Simulation summary

SbSe (#164) by r²SCAN+D3(BJ) -> density 5.995 g/cm³, mean distance to the nearest neighbour 2.841 Å, lattice constant a 4.078 Å, lattice constant c 23.16 Å, mean distance from the Se site to its first shell of neighbours 2.897 Å
WMoPt<sub>2</sub> (#47) by DFT-r2SCAN -> density 18.28 g/cm³, mean distance to the nearest neighbour 2.711 Å, lattice constant a 2.712 Å, lattice constant b 4.136 Å, lattice constant c 5.426 Å, mean distance from the Pt site to its 12 nearest neighbours 2.784 Å
Cu3InSb (P-6m2) by DFT-r2SCAN -> density 8.158 g/cm³, mean distance to the nearest neighbour 2.554 Å, lattice constant a 4.345 Å, lattice constant c 5.319 Å, mean distance from the Cu site to its 11 nearest neighbours 2.786 Å
InGa<sub>2</sub>BAs<sub>4</sub> (#25) by DFT-r2SCAN -> density 5.427 g/cm³, mean distance to the nearest neighbour 2.372 Å, lattice constant a 3.889 Å, lattice constant b 3.889 Å, lattice constant c 11.43 Å, mean distance from the B site to its 4 nearest neighbours 2.238 Å
Zn<sub>7</sub>S<sub>6</sub>Se (#160) by DFT-r2SCAN -> density 4.323 g/cm³, mean distance to the nearest neighbour 2.339 Å, lattice constant a 3.838 Å, lattice constant c 65.84 Å, mean distance from the Zn site to its 4 nearest neighbours 2.351 Å
SrZnSb (#12) by DFT-HSE06 -> density 5.091 g/cm³, mean distance to the nearest neighbour 2.888 Å, lattice constant a 11.10 Å, lattice constant b 4.695 Å, lattice constant c 6.968 Å, β of the conventional cell 99.19 °
P<sub>4</sub>SeTe<sub>5</sub> (#12) by DFT-r2SCAN -> density 5.290 g/cm³, mean distance to the nearest neighbour 2.566 Å, lattice constant a 17.96 Å, lattice constant b 3.832 Å, lattice constant c 7.819 Å, β of the conventional cell 101.1 °
Mg<sub>2</sub>TeS (#6) by DFT-r2SCAN -> density 3.120 g/cm³, mean distance to the nearest neighbour 2.548 Å, lattice constant a 7.411 Å, lattice constant b 4.308 Å, lattice constant c 10.70 Å, β of the conventional cell 103.3 °
CdHgZn<sub>2</sub>Se<sub>4</sub> (#160) by DFT-r2SCAN -> density 6.098 g/cm³, mean distance to the nearest neighbour 2.522 Å, lattice constant a 4.166 Å, lattice constant c 41.29 Å, mean distance from the Se site to its 4 nearest neighbours 2.564 Å
Be<sub>3</sub>CdZn<sub>2</sub>Se<sub>6</sub> (#156) by DFT-r2SCAN -> density 4.941 g/cm³, mean distance to the nearest neighbour 2.322 Å, lattice constant a 3.857 Å, lattice constant c 19.41 Å, mean distance from the Se site to its 4 nearest neighbours 2.390 Å
Ta<sub>4</sub>Pd<sub>5</sub>Au (#65) by DFT-r2SCAN -> density 14.99 g/cm³, mean distance to the nearest neighbour 2.781 Å, lattice constant a 4.012 Å, lattice constant b 20.06 Å, lattice constant c 3.999 Å, mean distance from the Au site to its 12 nearest neighbours 2.870 Å
TeSe<sub>3</sub> (#167) by DFT-r2SCAN -> density 6.021 g/cm³, mean distance to the nearest neighbour 2.826 Å, lattice constant a 7.075 Å, lattice constant c 13.91 Å, mean distance from the Se site to its 2 nearest neighbours 2.826 Å
CaMg<sub>3</sub>PAsI<sub>2</sub> (#6) by DFT-PBEsol -> density 3.870 g/cm³, mean distance to the nearest neighbour 2.756 Å, lattice constant a 7.073 Å, lattice constant b 4.103 Å, lattice constant c 7.366 Å, β of the conventional cell 108.4 °
CaYPd<sub>2</sub> (#123) by DFT-r2SCAN -> density 6.540 g/cm³, mean distance to the nearest neighbour 3.003 Å, lattice constant a 3.512 Å, lattice constant c 7.037 Å, mean distance from the Pd site to its 14 nearest neighbours 3.247 Å
InGaS3 (P21/m) by rVV10 -> density 3.893 g/cm³, mean distance to the nearest neighbour 2.372 Å, lattice constant a 6.366 Å, lattice constant b 3.782 Å, lattice constant c 10.19 Å, β of the conventional cell 102.6 °
Ta<sub>3</sub>Mo<sub>5</sub> (#123) by DFT-r2SCAN -> density 12.96 g/cm³, mean distance to the nearest neighbour 2.744 Å, lattice constant a 3.193 Å, lattice constant c 12.85 Å, mean distance from the Mo site to its 8 nearest neighbours 2.761 Å